DFT results

AuZnAl (F-43m) by r²SCAN => E<sub>form</sub> -0.31 eV atom⁻¹
NbCuAlSi (Pmmm, orthorhombic) by r²SCAN => net magnetic moment μ 0.00 μ_B/atom
NaLaSe2 (R-3m) by DD-r2SCANH with spin-orbit coupling => lowest direct band-to-band transition energy minus band gap in DD-r2SCANH 0.57 eV
NaZr<sub>2</sub>N<sub>2</sub>Cl<sub>2</sub> (R-3m, rhombohedral) by r²SCAN => net magnetic moment μ 0.00 μ_B/atom